| Crystal | Symmetry | Case | Functional | Remark | Result |
|---|---|---|---|---|---|
| Li4HF3 | Pm-3m, #221 | under +0.75% shear between [110] and [001] | r2SCAN | - | lowest optical phonon at the zone centre (negative if imaginary) 246.1 cm⁻¹; mean electronic relative permittivity 2.226; long-wavelength refractive index (mean over directions) 1.492 |
| YCuIn5 | P4/mmm, #123 | - | LDA | - | lowest optical phonon at the zone centre (negative if imaginary) 64.62 cm⁻¹ |
| Cd4SSe3 | P3m1 | - | PBEsol | - | lowest optical phonon at the zone centre (negative if imaginary) 27.93 cm⁻¹; mean lattice thermal conductivity at 300 K 6.607 W/(m K); lattice thermal conductivity across the c axis at 300 K 6.661 W/(m K); lattice thermal conductivity along the c axis at 300 K 6.498 W/(m K); mean lattice thermal conductivity at 300 K with a single isotope of each element 6.781 W/(m K) |
| AgLaCu | P4/nmm, #129 | - | HSE06 | - | lowest optical phonon at the zone centre (negative if imaginary) 71.99 cm⁻¹ |
| Nb3Pd2 | I4/mmm | - | PET-OMat-S (machine-learned potential) | - | lowest optical phonon at the zone centre (negative if imaginary) 75.66 cm⁻¹ |
| BaAgF6 | R-3m, #166 | - | r2SCAN | - | lowest optical phonon at the zone centre (negative if imaginary) -141.8 cm⁻¹ |
| Ca4SeS2Te | Pmmm | - | HSE06 | - | lowest optical phonon at the zone centre (negative if imaginary) 72.99 cm⁻¹ |
| Li2CdPbBr6 | R3, #146 | - | PBEsol | - | lowest optical phonon at the zone centre (negative if imaginary) 46.87 cm⁻¹; mean electronic relative permittivity 4.550; long-wavelength refractive index (mean over directions) 2.133; birefringence (extraordinary less ordinary index) -0.015 |
| HgCN2 | P21/c | - | rVV10 | - | lowest optical phonon at the zone centre (negative if imaginary) 31.62 cm⁻¹ |
| ScInAlN3 | P3m1, #156 | -1.5% [1-100] uniaxial strain | r2SCAN | - | lowest optical phonon at the zone centre (negative if imaginary) 134.2 cm⁻¹; mean lattice thermal conductivity at 300 K 9.479 W/(m K); lattice thermal conductivity across the c axis at 300 K 9.962 W/(m K); lattice thermal conductivity along the c axis at 300 K 8.511 W/(m K); mean lattice thermal conductivity at 300 K with a single isotope of each element 9.484 W/(m K) |
| Pd5Tl | Cmmm, #65 | - | r2SCAN | - | lowest optical phonon at the zone centre (negative if imaginary) 93.71 cm⁻¹ |
| Zr2CAs | P6_3/mmc, #194 | - | PBEsol | - | lowest optical phonon at the zone centre (negative if imaginary) 100.8 cm⁻¹; resistivity from phonons at 300 K (in the basal plane) 56.62 μΩ cm; resistivity from phonons at 300 K (along c) 59.45 μΩ cm; electron-phonon coupling constant λ 1.044; electrons' mean free path at 300 K 2.417 nm |
| K2Li2TiSe4 | C222, #21 | under +2.25% shear between [100] and [001] | r2SCAN+D3(BJ)-ATM | - | lowest optical phonon at the zone centre (negative if imaginary) 36.66 cm⁻¹; mean electronic relative permittivity 4.119; long-wavelength refractive index (mean over directions) 2.030 |
| ZnHgPb2O6 | R3, #146 | - | SevenNet-l3i5+D3(BJ) (machine-learned potential) | - | lowest optical phonon at the zone centre (negative if imaginary) 49.73 cm⁻¹ |
| ThCr2Si2-type SrCo2Si2 | I4/mmm | +1% biaxial strain in the (001) plane, other dimensions held | MACE-MPA-0 (machine-learned potential) | - | lowest optical phonon at the zone centre (negative if imaginary) 138.3 cm⁻¹ |
| NiAl4 | R-3m | - | HISS | - | lowest optical phonon at the zone centre (negative if imaginary) 103.6 cm⁻¹ |
| Mg2Cu3Ge | R-3m, #166 | - | PET-OMat-S (machine-learned potential) | - | lowest optical phonon at the zone centre (negative if imaginary) 85.72 cm⁻¹ |
| Ti2PtRhCu2Al2 | P-4m2, #115 | - | SevenNet-0 (machine-learned potential) | doubtful: it relaxed to a cell whose proportions differ from the given one's by over 8% | lowest optical phonon at the zone centre (negative if imaginary) 34.77 cm⁻¹ |
| Sc2TiPt3 | Immm, #71 | - | PBEsol | - | lowest optical phonon at the zone centre (negative if imaginary) 69.69 cm⁻¹ |
| W2GaC | R3m, #160 | -1.2% equibiaxial strain in (0001) | PET-OMAD-S (machine-learned potential) | - | lowest optical phonon at the zone centre (negative if imaginary) 89.26 cm⁻¹ |
| YZrZn4 | F-43m, #216 | - | PET-MAD-S 1.6 (machine-learned potential) | - | lowest optical phonon at the zone centre (negative if imaginary) 110.7 cm⁻¹ |
| Mo2B3 | Imm2, #44 | - | HSE12s | - | lowest optical phonon at the zone centre (negative if imaginary) 194.1 cm⁻¹ |
| LuAlTa2O8 | Cmmm | - | MACE-MPA-0 (machine-learned potential) | - | lowest optical phonon at the zone centre (negative if imaginary) -32.93 cm⁻¹ |
| MoNi2 | Immm, #71 | using the MoPt2 cell parameters | PET-MAD-S 1.6 (machine-learned potential) | - | lowest optical phonon at the zone centre (negative if imaginary) 90.57 cm⁻¹ |